Computed values

scalar-relativistic r²SCAN run on an isolated pair of neutral Ne and As atoms, lowest electronic state found, positive if the As end is positive finished: electric dipole moment μ(r = 2.8 Å) = -0.31 D, electric dipole moment μ(r = 3 Å) = -0.19 D, electric dipole moment μ(r = 3.25 Å) = -0.10 D
scalar-relativistic r²SCAN run on pair of neutral C and Pd atoms in vacuum, lowest electronic state found, positive when Pd carries the partial positive charge finished: electric dipole moment μ(r = 0.15 Å) = -0.84 D, electric dipole moment μ(r = 0.2 Å) = -0.71 D, electric dipole moment μ(r = 0.25 Å) = -0.40 D, electric dipole moment μ(r = 0.3 Å) = 1.89 D, electric dipole moment μ(r = 0.35 Å) = 1.21 D, electric dipole moment μ(r = 0.4 Å) = 0.52 D
PBE0-D3(BJ) run on gaseous Al(dmap)3, dmap: 1-dimethylamino-2-propoxo finished: μ = 0.71 D, E_HOMO = -6.14 eV, calculated E_LUMO − E_HOMO = 5.93 eV, vibrational zero-point energy = 1368.1 kJ mol⁻¹, S°(298 K) = 716 J/(mol K), calculated harmonic wavenumber of the strongest IR absorption band = 3018 cm^-1
PBE0-D3(BJ) run on gaseous VEtCl3 finished: μ = 2.30 D, E_HOMO = -7.56 eV, calculated E_LUMO − E_HOMO = 3.65 eV, vibrational zero-point energy = 178.2 kJ mol⁻¹, S°(298 K) = 417 J/(mol K), calculated harmonic wavenumber of the strongest IR absorption band = 487 cm^-1
PBE0-D3(BJ) run on gaseous [Al(NHtBu)3]2 finished: μ = 0.00 D, E_HOMO = -5.80 eV, calculated E_LUMO − E_HOMO = 5.45 eV, vibrational zero-point energy = 2192.1 kJ mol⁻¹, S°(298 K) = 1003 J/(mol K), calculated harmonic wavenumber of the strongest IR absorption band = 1267 cm^-1
scalar-relativistic r²SCAN run on pair of neutral Mg and Al atoms in vacuum, lowest electronic state found, positive when Al carries the partial positive charge finished: electric dipole moment μ(r = 0.1 Å) = 0.91 D, electric dipole moment μ(r = 0.125 Å) = 0.82 D, electric dipole moment μ(r = 0.15 Å) = 0.71 D, electric dipole moment μ(r = 0.2 Å) = 0.53 D, electric dipole moment μ(r = 0.25 Å) = 0.44 D, electric dipole moment μ(r = 0.3 Å) = 0.41 D
scalar-relativistic r²SCAN run on pair of neutral Cl and V atoms in vacuum, lowest electronic state found, positive when V carries the partial positive charge finished: electric dipole moment μ(r = 1.8 Å) = 2.08 D, electric dipole moment μ(r = 2 Å) = 2.90 D
ωB97M-V without VV10//ωB97X-D3(BJ) run on gaseous GaHI, name: hydridoiodogallium finished: molecular dipole moment = 1.69 D
scalar-relativistic r²SCAN run on an isolated pair of neutral Cd and W atoms, lowest electronic state found, positive if the W end is positive finished: electric dipole moment μ(r = 1.5 Å) = 2.70 D, electric dipole moment μ(r = 1.6 Å) = 2.36 D, electric dipole moment μ(r = 1.8 Å) = 0.20 D, electric dipole moment μ(r = 2 Å) = 0.42 D, electric dipole moment μ(r = 2.2 Å) = 0.47 D, electric dipole moment μ(r = 2.4 Å) = 0.41 D
scalar-relativistic r²SCAN run on pair of neutral Ti and Bi atoms in vacuum, lowest electronic state found, positive when Bi carries the partial positive charge finished: electric dipole moment μ(r = 2.2 Å) = -4.31 D, electric dipole moment μ(r = 2.4 Å) = -4.66 D
ωB97X-D3(BJ) run on gaseous WHCl5 finished: molecular dipole moment = 0.90 D
PBE0-D3(BJ) run on gaseous RhCp(CO)(PMe3) finished: μ = 3.85 D, E_HOMO = -5.14 eV, calculated E_LUMO − E_HOMO = 4.72 eV, vibrational zero-point energy = 544.9 kJ mol⁻¹, S°(298 K) = 503 J/(mol K), calculated harmonic wavenumber of the strongest IR absorption band = 2040 cm^-1
ωB97M-V without VV10//ωB97X-D3(BJ) run on gaseous SnCl(OH)2, name: chlorodihydroxotin finished: molecular dipole moment = 2.27 D
scalar-relativistic r²SCAN run on pair of neutral O and La atoms in vacuum, lowest electronic state found, positive when La carries the partial positive charge finished: electric dipole moment μ(r = 0.2 Å) = 3.02 D, electric dipole moment μ(r = 0.25 Å) = 2.06 D, electric dipole moment μ(r = 0.3 Å) = 3.63 D, electric dipole moment μ(r = 0.4 Å) = -0.48 D, electric dipole moment μ(r = 0.45 Å) = -0.12 D, electric dipole moment μ(r = 0.5 Å) = 0.43 D
PBE0-D3(BJ) run on gaseous BiI2 finished: μ = 2.57 D, E_HOMO = -6.06 eV, calculated E_LUMO − E_HOMO = 2.61 eV, vibrational zero-point energy = 2.4 kJ mol⁻¹, S°(298 K) = 353 J/(mol K), calculated harmonic wavenumber of the strongest IR absorption band = 174 cm^-1
ωB97M-V without VV10//ωB97X-D3(BJ) run on gaseous Si(tBu)Cl3, name: (tert-butyl)trichlorosilane finished: molecular dipole moment = 2.19 D
rev-vdW-DF2 run on gaseous Ti(dme)Cl4, from the crystal with space group I-42d, 4 formula units per primitive cell finished: molecular dipole moment = 7.24 D, average Ti-Cl bond distance = 2.257 Å, average Ti-O bond distance = 2.286 Å
PBE0-D3(BJ) run on gaseous Cu(hfac)2(NH3), hfac: hexafluoroacetylacetonato finished: μ = 5.10 D, E_HOMO = -7.51 eV, calculated E_LUMO − E_HOMO = 4.50 eV, vibrational zero-point energy = 456.7 kJ mol⁻¹, S°(298 K) = 787 J/(mol K), calculated harmonic wavenumber of the strongest IR absorption band = 1240 cm^-1
ωB97X-D3(BJ) run on gaseous Ru(Si(OH)3)2(chd)(CO)2, chd: 1,3-cyclohexadiene finished: molecular dipole moment = 2.73 D
scalar-relativistic r²SCAN run on an isolated pair of neutral Sb and Pb atoms, lowest electronic state found, positive if the Pb end is positive finished: electric dipole moment μ(r = 0.9 Å) = -0.38 D, electric dipole moment μ(r = 1 Å) = -0.32 D, electric dipole moment μ(r = 1.1 Å) = -0.41 D, electric dipole moment μ(r = 1.2 Å) = -0.31 D, electric dipole moment μ(r = 1.3 Å) = -0.15 D, electric dipole moment μ(r = 1.4 Å) = -0.01 D
PBE0-D3(BJ) run on gaseous Cu(iPr-fmd)2, iPr-fmd: N,N'-diisopropylformamidinato finished: μ = 0.00 D, E_HOMO = -5.54 eV, calculated E_LUMO − E_HOMO = 3.86 eV, vibrational zero-point energy = 1135.5 kJ mol⁻¹, S°(298 K) = 689 J/(mol K), calculated harmonic wavenumber of the strongest IR absorption band = 1660 cm^-1
ωB97M-V without VV10//ωB97X-D3(BJ) run on gaseous Mo(iPr)Cl5, name: pentachloro(isopropyl)molybdenum finished: molecular dipole moment = 5.20 D
ωB97M-V without VV10//ωB97X-D3(BJ) run on gaseous BF2(OH2), name: aquadifluoroboron finished: molecular dipole moment = 4.25 D
PBE0-D3(BJ) run on gaseous [LuCl3]2 finished: μ = 0.01 D, E_HOMO = -9.26 eV, calculated E_LUMO − E_HOMO = 6.56 eV, vibrational zero-point energy = 18.0 kJ mol⁻¹, S°(298 K) = 519 J/(mol K), calculated harmonic wavenumber of the strongest IR absorption band = 360 cm^-1
ωB97M-V without VV10//ωB97X-D3(BJ) run on gaseous PO(OH), name: hydroxooxophosphorus finished: molecular dipole moment = 1.71 D
ωB97M-V without VV10//ωB97X-D3(BJ) run on gaseous GeMe2Cl, name: chlorodimethylgermanium finished: molecular dipole moment = 2.74 D
scalar-relativistic r²SCAN run on an isolated pair of neutral Mn and Os atoms, lowest electronic state found, positive if the Os end is positive finished: electric dipole moment μ(r = 0.3 Å) = 0.03 D, electric dipole moment μ(r = 0.35 Å) = 0.71 D, electric dipole moment μ(r = 0.4 Å) = -2.49 D, electric dipole moment μ(r = 0.45 Å) = 0.18 D, electric dipole moment μ(r = 0.5 Å) = -1.13 D, electric dipole moment μ(r = 0.6 Å) = 4.89 D
scalar-relativistic r²SCAN run on pair of neutral As and Sr atoms in vacuum, lowest electronic state found, positive when Sr carries the partial positive charge finished: electric dipole moment μ(r = 0.7 Å) = 3.30 D, electric dipole moment μ(r = 0.8 Å) = 3.59 D, electric dipole moment μ(r = 0.9 Å) = 3.79 D, electric dipole moment μ(r = 1 Å) = 3.91 D, electric dipole moment μ(r = 1.1 Å) = 4.01 D, electric dipole moment μ(r = 1.2 Å) = 0.77 D
ωB97X-D3(BJ) run on gaseous Ir(SiH2Cl)(acac)Cl(CO), acac: acetylacetonate finished: molecular dipole moment = 5.55 D
PBE0-D3(BJ) run on gaseous InH3(PMe3) finished: μ = 5.89 D, E_HOMO = -7.15 eV, calculated E_LUMO − E_HOMO = 6.63 eV, vibrational zero-point energy = 345.6 kJ mol⁻¹, S°(298 K) = 413 J/(mol K), calculated harmonic wavenumber of the strongest IR absorption band = 1744 cm^-1
scalar-relativistic r²SCAN run on pair of neutral Co and Sb atoms in vacuum, lowest electronic state found, positive when Sb carries the partial positive charge finished: electric dipole moment μ(r = 0.3 Å) = 1.92 D, electric dipole moment μ(r = 0.35 Å) = 1.37 D, electric dipole moment μ(r = 0.4 Å) = 1.89 D, electric dipole moment μ(r = 0.45 Å) = 0.57 D, electric dipole moment μ(r = 0.5 Å) = -0.34 D, electric dipole moment μ(r = 0.6 Å) = -0.57 D
ωB97M-V without VV10//ωB97X-D3(BJ) run on gaseous WF6, name: tungsten hexafluoride finished: molecular dipole moment = 0.00 D